Cl-adsorbed RuAl(110) (θ = 16.0 Cl/nm², initially adsorbate-free surface) (A = 1.00 nm² per surface cell) was studied in r2SCAN+rVV10 (remark: a rebuilt layer, which a real surface needn't reach; r2SCAN+rVV10's magnetism here may be an artefact), where its mean net atomic charge (Bader) after modification, surface Al with 1 added Cl neighbors equals 1.93 e.